compound & system & theory & remark & thermodynamic threshold energy at 0 K [eV] \\
\hline
OSFO2⁻ formation by electron attachment to gas-phase FSO3H with loss of a neutral hydrogen atom & parent molecule: fluorosulfonic acid & r2SCAN-D4//ωB97X-D3(BJ) & not checked against measurements & -0.54 \\